## Ba1 Ca1 Cl2 H4 Sr1 (space group #107)
r²SCAN results
elastic shear modulus: 25 GPa
elastic modulus (E): 62 GPa